According to PBEsol on r²SCAN+rVV10 geometries, an unsupported (0001) nanosheet of 7 cation layers taken from the wurtzite polymorph of ZnO (P6_3mc) (2×2 cell, with 2 × (OH⁻ added on the positive face and H⁺ added on the negative face), doped with 1 Ga for Zn and 1 N for O per 36 Å² cell, dopants in the outermost cation layer at the polarization's positive face) (remark: not checked against measurements; sensitive to the arrangement of H) has a change in vacuum-level discontinuity on dopant incorporation (surface with positive polarization charge minus surface with negative polarization charge) of 0.98 eV.
At the r²SCAN+rVV10 level, a vacuum-separated HfO2 (-111) slab containing 6 cation layers and constructed from the monoclinic structure (space group P21/c) (with 2 H2O taken up on each face, doped with 1 La for Hf and 1 interstitial H per 44 Å² cell, dopants in the outermost cation layer) (remark: not checked against measurements; sensitive to the arrangement of H) shows a ΔE_vac(doped) − ΔE_vac(undoped) with ΔE_vac taken as dopant-side face minus far face of -0.20 eV.
At the PBEsol on r²SCAN+rVV10 geometries level, a free-standing (001) film of 6 cation layers cut from polar orthorhombic (Pca21) Hf0.5Zr0.5O2 (polar axis c, Hf and Zr in alternate planes, 1×2 cell, with 2 × (OH⁻ added on the positive face and H⁺ added on the negative face), doped with 2 Sm for Hf and 1 O vacancy per 53 Å² cell, dopants in the middle layers) (remark: not checked against measurements; the doped film is only metastable; includes a rearrangement of a face; sensitive to the arrangement of H; its sign can depend on which middle layer the dopants took) shows a change in vacuum-level discontinuity on dopant incorporation (surface with positive polarization charge minus surface with negative polarization charge) of -1.08 eV.
At the r²SCAN+rVV10 level, an isolated slab with 6 metal-atom layers built from bulk ferroelectric Pca21 ZrO2 in the (001) orientation (P along c, 1×2 supercell, 2 × (OH⁻ on the P+ face, H⁺ on the P− face), 1 Al_Zr and 1 F_O per 53 Å² cell, dopants in the surface cation layer of the P+ face) (remark: not checked against measurements; sensitive to the arrangement of H) shows a change in vacuum-level discontinuity on dopant incorporation (surface with positive polarization charge minus surface with negative polarization charge) of -0.09 eV.